Simulation summary

Crystal  Case  Theory  Remark  Shortest bond between an Mo atom of the adsorbate and an Mo atom of the surface [Å]  Shortest C–Mo bond length between adsorbate and surface [Å]  Shortest O–Mo bond length between adsorbate and surface [Å]  Shortest H–Mo bond length between adsorbate and surface [Å]  Maximum Mo-C bond length within the adsorbate [Å]  Maximum C–C bond distance in the adsorbate [Å]
MoHCp(CO)3 adsorbed on Mo(110) precovered with 9.1 NH per nm²  lateral cell area: 1.75 nm²  rev-vdW-DF2  an adsorbed state may be short-lived; it may split as it lands; the layer has a lower arrangement that the search missed  2.81  2.12  2.13  1.90  2.37  1.43